First-principles data

Formula, Space group, Case, Theory, Remark, Result
CaZn, P63/mmc, "Mg substituting for Zn (site 2 of 2), 1 in 16", r2SCAN meta-GGA, doubtful: two programs disagree under PBEsol, c-axis lattice parameter 14.09 Å
AuInAs2, "C2/m, #12", -, r2SCAN meta-GGA, -, N(E) within ~0.2 eV of EF 0.217 states/eV per atom; avg. Fermi velocity vF 9.347 10⁵ m/s
SnAg4Sc5, "P4/mmm, #123", -, r2SCAN meta-GGA, -, average volume per atom 20.5 Å³/atom
AlSc2N3, "P21/m, #11", -, DFT (PBEsol), -, lowest zone-centre optic mode frequency (negative when imaginary) 171.0 cm⁻¹